We ran r²SCAN on HSE06 geometries on the Ge vacancy in zinc-blende Si₀.₅Ge₀.₅ (F4̄3m, #216) (ordered alloy, charge state -1, S = 1/2, approximately Cs symmetry) (remark: a lower, rearranged state exists; the state is in doubt; the ground state is unsure) and found that its net spin on all the Ge atoms is 0.30 electrons and its net spin on all the Si atoms is 0.70 electrons.